Computed values

Compound; Space group; System; Functional; Near-Fermi-level density of states (DOS, window half-width ≈ 0.2 eV) [states/eV per atom]
Ta3W2N5; Amm2; fixed Ta3Nb2N5 cell; optB88-vdW; 0.380